DFT results

compound, space group, method, remark, formation energy per atom [eV per atom]
monoclinic intermetallic La4IrRh3Au2, Cm, BLYP, doubtful: it includes the strain energy of another functional's geometry, -0.83